| Compound | Symmetry | System | Method | Result |
|---|---|---|---|---|
| SrMgAg₅ | I4̄m2 | (100) surface plane, film thickness 10.8 Å | HSE06 | work function 3.76 eV |
| GaAl₆As₆Sb | R3m | neutral V_Al defect (site 5 of 6), 42-atom cell, chemical potentials of the pure elements | PET-OMat-S (machine-learned potential) | defect formation enthalpy ΔHf 3.55 eV |
| Mg₂HgZn₂S₅ | Cm | - | DD-r²SCANH | computed widest DOS gap near the Fermi level EF 2.713 eV; computed electronic gap between occupied and empty levels 2.713 eV |
| FeIr₂Pd | R3̄m | (112̄0) surface plane, film thickness 8.1 Å | vdW-DF | magnetization M 0.66 μB/atom |
| Co8NiAg | P3m1 | Pt substituting for Co (site 5 of 8), 4.17% Pt | r2SCAN | lattice parameter a 2.543 Å; cell length c 20.70 Å; average nearest-neighbor distance at the 12-coordinate dopant site 2.547 Å; relative variation of the volume per atom 1.649 % |
| VW2Cr3 | P4/mmm | (110) surface, 8.4 Å film | r2SCAN | E_surf 3.45 J/m^2 |
| Hf₂PtNiSi₂ | R3m | - | HISS | computed band gap 1.24 eV |
| RhZnSb | F4̄3m | - | PET-OMat-S (machine-learned potential) | formation enthalpy -0.32 eV atom⁻¹ |